RPBE gives the (100) surface of TiNiSi2 [Pmn21] (3.8 Å film) an E$_{vac}$ − E$_F$ of 4.38 eV.
GGA-PBE predicts that a (110) slab of SrAg$_2$ intermetallic [No. 74] (6.2 Å film) has an E$_{vac}$ − E$_F$ of 3.26 eV.
GGA-PBE gives a (100) slab of cuprostibite (dicopper antimonide) (8.1 Å film) an E$_{vac}$ − E$_F$ of 4.66 eV.
r2SCAN+rVV10 gives a NiAs-type chromium monoantimonide(10$\bar{1}$0) slab (13.7 Å film) an E$_{vac}$ − E$_F$ of 5.03 eV.